Simulation summary

| Crystal | Case | Theory | Remark | Result |
|---|---|---|---|---|
| monoclinic HfO$_2$ | Re at the Hf position, spin state with total moment 2 μB for defect charge -1 and 3 μB for defect charge -2 | DD-r2SCAN | one charge is never the lowest (negative U); the spin is unsure | offset ΔQ of the potential energy curve minima for charge states -1 and -2 13.20 amu^½ Å; maximum atomic displacement between charge states -1 and -2 0.90 Å |
| interstitial H near the Si$_4$O$_5$N$_2$/Si(001) interface | depth 0.5 Å in Si (interface 2), bonded to 1 N in charge state +1 and to 1 Si in charge state -1 | HSE06 | one site in one model; a metastable level; this method missed its lab check; includes rebonding | total mass-weighted displacement, 0/-1 7.5 amu^½ Å |